Calculated properties

compound & space group & system & theory & result \\
\hline
Rb4CaY2HfO8 & Cmce & - & r²SCAN+rVV10 & total magnetic moment per atom 0.00 Bohr magnetons per atom \\
stannite Cu$_2$SiTe$_4$Zn & I$\bar{4}$2m, #121 & hydrogen at an interstitial site & r²SCAN, against HSE06's band edges & donor level below the CBM 0.68 eV; acceptor CTL w.r.t. VBM 0.34 eV; deepest defect energy level (above the VBM or below the CBM, whichever is closer) 0.34 eV; formation energy of interstitial H⁺ with the Fermi level at the valence band maximum 1.45 eV \\
bismuth magnesium telluride (Bi$_2$MgTe$_4$) & R$\bar{3}$m, #166 & - & HSE06 with spin-orbit coupling & difference between the direct and fundamental band gaps (HSE06+SOC) 0.00 eV; decrease in the HSE06 bandgap on including SOC 1.06 eV \\
lithium indium nitride (LiInN) & P$\bar{6}$m2, #187 & - & HSE06 & calculated bandgap 1.40 eV \\